Crystal; Symmetry; System; Theory; Near-Fermi-level density of states (DOS, window half-width ≈ 0.2 eV) [states/eV per atom]; Elastic strain energy [meV/atom]; Average in-plane stress (tensile positive) [GPa]
Mo₂GaC MAX phase; P6₃/mmc; (0001)-plane biaxial strain: -1%; DFT-PBEsol; 0.537; 1.804; -2.404